crystal & system & functional & remark & result \\
\hline
polar Pca2₁ phase of Hf0.5Zr0.5O2 with 6.25 cat.% Sn & (001) film with ε_xx = ε_yy = +2% in the film plane, one quasirandom Hf15Zr15Sn2O64 supercell, monodomain, index 1 for the long axis, index 3 for the polarization direction relative to fluorite & DFT (LDA) & not checked against measurements & elastic constant C11 265 GPa; elastic constant C22 370 GPa; elastic constant C33 343 GPa; elastic constant C23 109 GPa; elastic constant C13 72 GPa; elastic constant C12 84 GPa \\
a free-standing (100) film of 6 cation layers cut from polar orthorhombic (Pca21) ZrO2 & polar axis c, with 2 NH3 taken up on each face per 26 Å² cell & one-shot HSE06 on r2SCAN+rVV10 orbitals and geometries & not checked against measurements & surface energy (mean of both faces, relative to the crystal and free NH3 at 0 K) 0.56 J/m²; energy relative to the bulk monoclinic (P21/c) phase and free NH3 at 0 K 213.3 meV per cation; energy of the crystal that it was cut from relative to the bulk monoclinic (P21/c) phase 62.4 meV per cation; energy change from the bare film (per NH3 taken up, negative if favorable) -0.650 eV \\
otherwise H-covered Si(110) & band of the antisymmetric Ge-H stretch of GeH3 bonded to Si (one mode per cell) at the reacting site after the step GeH4(g) → GeH3* + H* (at two bonded surface atoms (bare Si and bare Si)), 1.3 nm² cell & DFT-PBEsol & the product may have lower forms & harmonic wavenumber 2071 cm-1 \\
β-Si3N4(0001) with 6.0 NH2 and 6.0 NH per nm² & loss peak (mostly the N-H stretch of NH bonded to two Si) in the infrared difference spectrum (after less before, reacting groups only, field normal to the surface, 20 cm-1 line width) of the step N-HfCl3* + NH3 → N-HfCl2(NH2)* + HCl (earlier: HfCl4 binds at N-H and loses Cl as HCl), 1.5 nm² cell & r2SCAN+rVV10 & such values missed their lab check in r2SCAN+rVV10; the product may have lower forms & harmonic wavenumber 3492 cm-1 \\
wz-BeO with a cation-site Mg concentration of 25% & fully relaxed, single Be36Mg12O48 SQS, single domain & DFT-r2SCAN & not checked against measurements & piezoelectric constant e33 1.28 C/m²; piezoelectric constant e31 -0.54 C/m²; piezoelectric constant e15 -0.18 C/m²; piezoelectric constant e31,f of a clamped film -1.02 C/m² \\
bare W(110) surface & ordered monolayer of the carboxylic acid C12H24O3 (R-COOH → RCOO* + ½ H2, R = 11-hydroxyundecyl), 3.54 × 10¹⁴ molecules/cm², 1 per cell & rev-vdW-DF2 & this kind of calculation missed its lab check; a carboxylate has bent over, and binds through its carbon too & monolayer thickness (from the uncoated surface's top atom to the molecules', not counting H) 10.9 Å \\
substitutional Ge on the B site (Ge_B) in freestanding monolayer h-BN & - & r2SCAN+rVV10 & depends on the cell's size; not checked against measurements & formation energy when neutral (from diamond-structure Ge and α-B) 4.77 eV \\
a-HfO2 with a surface OH coverage of 6.7 per nm² & reaction O-H* + Ru(PhEt)(Et-chd) → O-Ru(Et-chd)(PhEt·H)* (Ru(PhEt)(Et-chd) = (1-ethyl-1,4-cyclohexadiene)(ethylbenzene)ruthenium), 1.19 nm² surface unit cell, gas-phase pressure of 10 Pa & transition-state theory on r2SCAN+rVV10 & this method missed its lab check on sticking probabilities; a lower path may exist; crowded by its periodic images; one patch of a glass that a learned potential made; the product can fall back, so it assumes a further step that takes 1 s; with estimated vibrations & log10 of the net rate per site in s⁻¹, ignoring competing reactions (150 °C) -13.2; log10 of the net rate per site in s⁻¹, ignoring competing reactions (250 °C) -13.3; log10 of the net rate per site in s⁻¹, ignoring competing reactions (350 °C) -13.8; log10 of the net rate per site in s⁻¹, ignoring competing reactions (450 °C) -14.2 \\